| Formula | Space group | System | Functional | Result | experimental value |
|---|---|---|---|---|---|
| Ba1 F6 Li1 Rh1 | F-43m | - | DFT (r2SCAN) | energy of formation -2.94 eV per atom | - |
| La1 Pt1 Sb1 | P6$_{3}$mc | - | DFT-PBE | net moment 0.00 μB per atom | - |
| Br6 Ru1 Tc1 | P-31m | - | r²SCAN+rVV10 | largest atomic moment 1.92 μB; magnetisation 0.00 T; lead of parallel spins over the best other order -52 meV per magnetic atom | - |
| Ir1 Ni1 O6 Sr2 | I4/m | - | r²SCAN+U | largest atomic moment 1.71 μB; magnetisation 0.00 T; lead of parallel spins over the best other order -9 meV per magnetic atom | - |
| F6 Mg1 Pb1 | R-3 | - | hybrid DFT (HSE06) | energy of formation -2.62 eV per atom | - |
| KFe3SiO7 | P3 | - | r²SCAN+U | calculated least direct gap 2.84 eV | - |
| HClO (hypochlorous acid) | Cc | - | hybrid DFT (HSE06) | calculated least direct gap 4.46 eV | - |
| Mg3ZnS4 | Pmn21 | - | DFT (r2SCAN) | electronic permittivity by r2SCAN 4.11 | - |
| Cl1 Cr1 F2 | I4$_{1}$/amd | - | r²SCAN+U | net moment 0.00 μB per atom | - |
| Hg1 Mo6 S6 Se2 | R-3 | - | DFT (r2SCAN) | density 6.46 g/cm³; energy above competing phases 63 meV/atom; cohesive energy 4.48 eV/atom; states at Fermi level 0.59 per eV per atom | - |
| Li11Ba2Cd6 | R-3m | - | DFT (r2SCAN) | volume 23.5 Å³ per atom | - |
| wurtzite MgTe | P63mc | - | r²SCANh | calculated least direct gap 3.65 eV; calculated band gap with spin-orbit coupling 3.39 eV; density 3.75 g/cm³; energy above competing phases -542 meV/atom | band gap 3.49 eV (β, wurtzite, direct), density 3.85 g/cm³ (wurtzite) |
| Ce1 Fe1 Si1 | P4/nmm | NM calculation | DFT (r2SCAN) | density 6.84 g/cm³; cohesive energy 4.88 eV/atom; states at Fermi level 1.138 per eV per atom | - |
| Br3 Rh1 Te6 | R-3c | NM calculation | DFT-PBE | volume 39.9 Å³ per atom | - |
| B2 Co3 Sc1 | P6/mmm | NM calculation | DFT (r2SCAN) | density 6.72 g/cm³; cohesive energy 5.55 eV/atom; states at Fermi level 0.513 per eV per atom | - |
| AgF$_{2}$ (argentic fluoride) | Cmce | - | DFT (r2SCAN) | energy to give off F2 3.25 eV per molecule; mass that the first step gives off as F2 8.7 % | - |